Calculated properties

Task: estimate the TASK result for defect complex of an oxygen vacancy and an added nitrogen atom near the a-Hf<sub>0.5</sub>Zr<sub>0.5</sub>O<sub>2</sub>/a-SiO<sub>2</sub> heterointerface (within non-crystalline Hf<sub>0.5</sub>Zr<sub>0.5</sub>O<sub>2</sub>, 1.2 Å from interface no. 1) (remark: one site in one model; a metastable level in HSE06; the defect moves or rebonds away from this site; includes a wider rearrangement of the stack; an unsure charge correction; the same calculation in HSE06 missed its lab check).
Answer: Fermi level above the amorphous Hf<sub>0.5</sub>Zr<sub>0.5</sub>O<sub>2</sub> VBM at which charge states +4 and +3 have equal formation energy 1.69 eV